Computed values

## MgRh5 (space group Cmmm)
r²SCAN results
Rh 4d contribution to N(EF) in states per eV per Rh atom: 1.37

## TbRuSi (space group Pnma, orthorhombic)
r²SCAN results
Tb 5d contribution to N(EF) in states per eV per Tb atom: 0.73
Ru 4d contribution to N(EF) in states per eV per Ru atom: 0.81
Si 3p contribution to N(EF) in states per eV per Si atom: 0.50

## YFe₂AlC (space group Cmcm, orthorhombic)
r²SCAN results
Y 4d contribution to N(EF) in states per eV per Y atom: 0.30
Fe 3d contribution to N(EF) in states per eV per Fe atom: 0.47
Al 3p contribution to N(EF) in states per eV per Al atom: 0.23
C 2p contribution to N(EF) in states per eV per C atom: 0.12

## Zr₃Ni₂IrZn₃ (space group P6̄2m, hexagonal)
r²SCAN results
Zr 4d contribution to N(EF) in states per eV per Zr atom: 0.99
Ni 3d contribution to N(EF) in states per eV per Ni atom: 0.35
Ir 5d contribution to N(EF) in states per eV per Ir atom: 0.37
Zn 3d contribution to N(EF) in states per eV per Zn atom: 0.013